(110)-oriented NiTaSi surface (F4̄3m, cubic), 7.9 Å film by PET-OMat-S (machine-learned potential) -> surface energy per unit area 1.75 J/m²
NbBr₄ (C2/m, monoclinic), Te incorporated on the Br sublattice (Te_Br) (site 3 of 3), 12.5% Te by rev-vdW-DF2 (remark: doubtful: the moment doesn't fit the electron count, so bands are partly filled on this k-mesh) -> net spin magnetisation per cell 0.711 μB, largest atomic spin magnetic moment 0.226 μB
ScKCs₂H₆ (Fm3̄m, cubic) by PBE -> C44 12.05 GPa
rock-salt InN (Fm-3m), neutral In interstitial, 32-atom cell, In-rich by PBEsol (remark: doubtful) -> formation energy 8.14 eV
(112̄0)-oriented LiGeSi surface (R3m, rhombohedral), 9.7 Å film by PBE -> mean nearest-neighbor separation 2.507 Å, film thickness (nucleus to nucleus) 8.250 Å, minimum atomic pair distance r_min 2.368 Å
RbCs₃Cl₄ (Im3̄m, cubic) by PBEsol -> mean clamped-ion dielectric constant 2.918, long-wavelength index of refraction (isotropic average) 1.708, double refraction (ne − no) 0.000
ZnCdSSe (R3m, rhombohedral) by PET-OMAD-S+D3(BJ) (machine-learned potential) -> E_form -0.64 eV atom⁻¹
ZnGe₂SiTe₂ (R3m, rhombohedral), 2D form, 1 layer by LDA -> cleavage energy Ecl 0.46 J/m²